Computed values

compound & space group & functional & calculated electronic band gap [eV] \\
\hline
ordered AlP0.75As0.25 & R3m & PBE & 1.35 \\